According to r²SCAN+rVV10, Bi_2 on unpassivated Si(100) p(2×2) (buckled-dimer reconstruction) (lowest form found, unreacted with the surface) (remark: this method missed its lab check) has a binding energy per atom relative to isolated adatoms (positive = bound) of 0.71 eV, a detachment energy of one atom to an isolated adatom of 1.42 eV and an E<sub>b</sub>/n relative to isolated gas-phase atoms (positive = bound) of 3.43 eV.
At the r²SCAN level, ZnO (P63mc) (wurtzite structure, under a constant hydrostatic pressure of 4 GPa, in shear on (0001) along [1-100], other stresses relaxed, stress and strain counted from the hydrostatic state) shows a strain normal to the shear plane at 1.4% shear strain of 0.0 %, a strain normal to the shear plane at 3.5% shear strain of 0.0 %, a strain normal to the shear plane at 7% shear strain of 0.1 %, a strain normal to the shear plane at 10.5% shear strain of 0.3 %, a strain normal to the shear plane at 14% shear strain of 0.4 % and a strain normal to the shear plane at 17.5% shear strain of 0.5 %.